Formula  Case  Method  Result
cubic strontium titanate  As incorporated on the O sublattice  DD-RSH-CAM  d_min(As–Ti), q = -1 2.26 Å; As displacement from the ideal lattice site, charge state -1 0.15 Å
macedonite (lead titanate)  As incorporated on the O sublattice, lattice site of multiplicity 1 and Wyckoff letter b, bonded to 1 Ti, bond lengths averaging 1.76 Å  DFT-r2SCAN  d_min(As–Ti), q = 0 2.39 Å; As displacement from the ideal lattice site, charge state 0 0.02 Å; d_min(As–Ti), q = -1 2.32 Å; As displacement from the ideal lattice site, charge state -1 0.07 Å